Computed values

Within vdW-DF2, Al4B4P2Sb5As (space group P1) (remark: doubtful: it includes the strain energy of another functional's geometry) is found to have a formation energy referenced to the Cm phases of Al2B2PAs3 and Al2B2PSb3 of 44.92 meV atom⁻¹.